Simulation summary

Task: estimate the r2SCAN meta-GGA result for Ti3Ru2Zn [P4/mmm].
Answer: states at the Fermi level per eV per atom of its element (Ti 3d) 0.24, states at the Fermi level per eV per atom of its element (Ru 4d) 0.072 and states at the Fermi level per eV per atom of its element (Zn 3d) 0.006